First-principles data

[LDA] bulk Janus 3R-MoSSe, 2D sheet, 3-layer slab (remark: doubtful): electron affinity (EA) = 5.67 eV
[PBE] 6H-ZnS [P63mc], (10-10) surface, 7.8 Å film: electron affinity (EA) = 4.19 eV [lab value: ZnS (cubic, F-43m): electron affinity = 3.9 eV (298 K)]